Simulation summary

Q: What does LDA give for LiTl2TiCl6 (P-3m1)?
A: The net magnetization is 0.1 Bohr magnetons per atom.

Q: What does PBEsol give for a neutral vacant Br site (Va_Br) (next to 1 Ca and 2 Pb) in a sheet of Br6 Ca1 Pb2 (27-atom cell) (remark: doubtful)?
A: The ionization potential is 4.7 eV.

Task: estimate the mBEEF result for LaAlOSe2 (C2/m) (remark: doubtful: it includes the strain energy of another functional's geometry).
Answer: ΔHf -2.2 eV per atom

Q: What does HSE06 give for the (001) surface plane of Li2 S3 Te1 (No. 14) (7.7 Å film)?
A: The ionization potential is 6.1 eV.